{"formula": "Mn-Ni-Pt compound MnNi4Pt4", "sg": "I4/mmm", "xc": "DFT (r2SCAN)", "compression modulus [GPa]": 216}
{"formula": "ScSeBr", "sg": "Pmmn", "xc": "r2SCAN+rVV10", "compression modulus [GPa]": 29}
{"formula": "NaMg3(HPO4)2(PO4)", "sg": "C2/c", "xc": "DFT (r2SCAN)", "compression modulus [GPa]": 106}
{"formula": "Ti-Ir-Pd compound Ti4IrPd", "sg": "P4/mmm", "xc": "DFT (r2SCAN)", "compression modulus [GPa]": 170}
{"formula": "BaY2O2", "sg": "I4/mmm", "xc": "r2SCAN+rVV10", "compression modulus [GPa]": 36}
{"formula": "Sr2ZnRhO6 (strontium zinc rhodium oxide)", "sg": "P21/c", "xc": "DFT (r2SCAN)", "compression modulus [GPa]": 144}
{"formula": "Sc2SnO", "sg": "Pnma", "xc": "DFT (r2SCAN)", "compression modulus [GPa]": 80}
{"formula": "Rh-Zn compound RhZn5", "sg": "Cmmm", "xc": "DFT (r2SCAN)", "compression modulus [GPa]": 127}